Simulation summary

* a shorted capacitor of polar (Pca21) Hf0.5Zr0.5O2 (111) between Pt(111) electrodes, 6 cation planes thick, ordered alloy, fcc Pt strained to fit the film, abrupt single-domain model, polarization counted from cubic fluorite, polarized from bottom to top, with one O vacancy just under cation plane 3 from the bottom (by its place in the cubic fluorite), on a site that is fourfold in the bulk, one per 45 Å², neutral cell, planes counted from the interface that the polarization points away from: r2SCAN+rVV10 (remark: not checked against measurements; an electrode reconstructed) mean Bader charge per cation in cation plane 1 2.57 e, mean Bader charge per cation in cation plane 2 2.67 e, mean Bader charge per cation in cation plane 3 2.67 e, mean Bader charge per cation in cation plane 4 2.68 e, mean Bader charge per cation in cation plane 5 2.67 e, mean Bader charge per cation in cation plane 6 2.58 e
* interstitial O near the interface of SiO₂ on the polar faces of GaN, 6.2 Å into the amorphous SiO2 from interface 1, the Ga face, (0001), of GaN against SiO2, bonded to 1 O + 1 Si at charge +1, bonded to 1 Ga + 1 Si at charge -2: TASK (remark: one site in one model; its depth differs with its charge; the same calculation in HSE06 missed its lab check) Et − Ev (0/-1), GaN 0.16 eV, Et − Ev (-1/-2), GaN 2.05 eV
* NbN(100) + 5.2 H/nm² (adsorbed on the bare surface), lateral cell area of 0.78 nm²: r2SCAN+rVV10 (remark: a rebuilt layer, which a real surface needn't reach) electronic work function 3.44 eV, work function shift with respect to the unmodified surface 0.26 eV
* amorphous In-Ga-Zn oxide (In:Ga:Zn = 3:1:1), O atom (of a hydroxyl; neighbours Ga at 1.92 Å (which has 6 O), Zn at 2.03 Å (5 O), In at 2.59 Å (6 O); H at 0.984 Å; 0.98 Å from the defect) at interstitial H (charge +1; as a hydroxyl; nearest metals Ga at 2.4 Å, Zn at 2.4 Å, Zn at 2.7 Å, In at 3.0 Å and In at 3.2 Å): r2SCAN ΔSCF (remark: a learned potential made the glass; without the cell's charged background, about 0.2 eV higher per unit of positive charge) O 1s XPS binding energy shift vs. the mean over O atoms in the defect-free film 1.44 eV
* HNMe2 adsorbed on a free monolayer of MoSe2, intact molecule, surface coverage 0.66 nm^-2: RPBE-D3//r2SCAN+rVV10 (remark: not checked against measurements) energy of adsorption, negative when adsorption is favorable -0.39 eV
* monoclinic ZrO2 (space group P21/c), C on O's site next to Ta on Zr's site, charge 0, spin 1/2, on the O site with 4 Zr at a mean 2.21 Å, about C1 symmetry, nucleus: Ta with 6 O at 1.95 to 2.28 Å and 1 C at 2.04 Å, part of the defect, 2.04 Å from the atom with the most spin: PBEsol on HSE06 geometries (remark: this charge is never the stable one) atomic spin population (Voronoi partitioning) -0.002 electrons
* silicon (amorphous, hydrogenated, 10 at.% H, cell formula H₁₂Si₁₀₈), reaction Si-Si + HCl → Si-Cl + H-Si of one molecule with one Si-Si bond, lowest value found among bonds of this type: r2SCAN+rVV10 (remark: this method missed its lab check on reaction energies; a learned potential made the glass; some cells of the glass have a lower form) ΔEr with respect to the isolated gas molecule and the empty glass host (exothermic if < 0) -1.74 eV
* oxygen vacancy with incorporated hydrogen near the interface between amorphous Al₂O₃ and the amorphous In₃GaZn₂O₈ beneath it, depth in a-Al₂O₃ = 1.3 Å, relative to interface 1: HSE06 hybrid DFT (remark: one site in one model; the defect moves or rebonds away from this site; a lower state of another sort isn't counted; a lower structure may be missing; the passivant doesn't stay bonded at the defect; binding against interstitial H probably comes from the glass's unlike sites, not an attraction; includes a wider rearrangement of the stack; not checked against measurements) energy to release H to an interstitial site 5.8 Å into amorphous Al₂O₃, Fermi level at mid-gap of amorphous In₃GaZn₂O₈ 0.67 eV
* amorphous InGaZnO_x (In/Ga/Zn molar ratio 10/1/1), In atom (bonded to 6 O; to 5 O without the defect; 3.57 Å from the defect) at an O vacancy (charge 0; the missing O was bonded to 3 In; nearest metals In at 2.1 Å, In at 2.2 Å, In at 2.8 Å, In at 3.6 Å and In at 3.6 Å): r2SCAN meta-GGA (remark: not checked against measurements; a learned potential made the glass; it may ionize in a larger cell; includes a lasting rearrangement of the glass; with the core hole its sign may differ) initial-state In 1s binding energy relative to the average for indium in the defect-free film 0.19 eV, change in the atom's initial-state In 1s binding energy on introducing the defect 0.01 eV
* Mo (space group Im3̄m), Os diffusion via vacancies, substituting for Mo, as a complex with a vacant Mo site: r2SCAN meta-GGA (remark: this method missed its lab check on differences between solutes) activation energy of diffusion with equilibrium vacancies 4.12 eV, activation energy of diffusion at a fixed vacancy concentration 1.01 eV
* AlN, Al-site Ga next to Al-site Ca, charge +1, spin 1, about C1 symmetry, nucleus: Al with 4 N at 1.85 to 1.91 Å, 3.93 Å from the atom with the most spin: PBEsol on HSE06 geometries e²qQ/h of ²⁷Al 4.85 MHz, atomic spin population (Voronoi partitioning) -0.001 electrons
* sphalerite-type AlN with Li and Ta occupying 12.5% and 12.5% of the cation sublattice, respectively, zero stress, one Al₃₆Li₆Ta₆N₄₈ special quasirandom structure (SQS): r2SCAN+rVV10 effective coordination number of nitrogen 3.8, average bond length lav of N 1.911 Å